According to r2SCAN+rVV10, the band of the O-C stretch of CH2 bonded to C and O (mixed with the C-C stretch of CH3 bonded to C; one mode per cell) at the reacting site after the step O-H* + SiMe3(OEt) → O-SiMe2(OEt)* + CH4 on amorphous SiO2 with 4.1 OH/nm² (1.5 nm² cell) (remark: not checked against measurements; one small patch, and a learned potential made the glass; the product may have lower forms) has an IIR per cell (E ⊥ surface) of 4.8 km/mol.